Simulation summary

PbSi7C8 (space group P3m1) / GFN1-xTB (tight binding) / hole mass (harmonic mean over directions): 1.560 m_e
Pb4MgSSe4 (space group I4mm), +1.6% (110) biaxial strain / PBE / hole mass (harmonic mean over directions): 0.256 m_e / energy relative to the unstrained cell: 4.404 meV/atom / mean in-plane stress, positive in tension: 1.506 GPa